Simulation summary

180° wall between polar domains on the (10$\bar{1}$0) plane of wurtzite Al$_{0.574}$Zn$_{0.213}$Ti$_{0.213}$N, the zigzag inversion boundary IDB*, one random arrangement of 216 sites by PBEsol on r2SCAN+rVV10 geometries (remark: not checked against measurements) → wall energy 195 mJ/m²
the 180° domain wall on (10-10) in wurtzite Ga0.750Y0.250N, the zigzag inversion boundary IDB*, one random arrangement of 216 sites by r2SCAN+rVV10 (remark: not checked against measurements) → wall energy 172 mJ/m², mean barrier for the wall to move one step, held flat 383 mJ/m²
head-to-tail 90° domain boundary parallel to (101) in orthorhombic HfO$_2$ (space group Pca21), a twin that exchanges a and c, by the operation (c,b,a) by r2SCAN (remark: not checked against measurements) → wall energy 441.4 mJ/m², barrier for the whole wall to move one step (with oxygen staying in its cation tetrahedron) 196.2 mJ/m², change in polarization across the wall (with oxygen staying in its cation tetrahedron) 72.3 μC/cm²
180° wall between polar domains on the (11$\bar{2}$0) plane of wurtzite Al$_{0.750}$In$_{0.250}$N, the armchair inversion boundary, one random arrangement of 240 sites by LDA on r2SCAN+rVV10 geometries (remark: not checked against measurements) → wall energy 312 mJ/m², mean barrier for the wall to move one step, held flat 281 mJ/m²